{"formula": "Ag3In2BiO6", "sg": "C2/m", "case": "(010) surface, 5.1 Å film", "xc": "vdW-DF-cx", "remark": "doubtful: it includes the strain energy of another functional's geometry", "γ_surf [J m-2]": 1.11}
{"formula": "B2 AuLu", "case": "(110) facet, 10.0 Å thick film", "xc": "PET-MAD-S 1.6 (machine-learned potential)", "γ_surf [J m-2]": 1.31}